Computed values

1. amorphous Ta₂O₅ surface with an OH density of 4.7 nm⁻², reaction C4H9S* + H2 → BuSH + H* at a full inhibitor layer of butanethiol (bound by BuSH + OH* → C4H9S* + H2O; 3.1 per nm²), cell footprint 1.27 nm²: r2SCAN+rVV10 (remark: one patch of a glass that a learned potential made; the slab has a lower form) newly formed H-Ta bond length in the product 1.76 angstrom